When an isolated Cu adatom at an Ru-alloyed B-type step edge on Cu(111) (Ru in alternate edge sites) is calculated with r2SCAN+rVV10 (remark: the added element's arrangement is assumed), the E_step − E_terrace (adatom at the lower step edge) is -0.863 eV.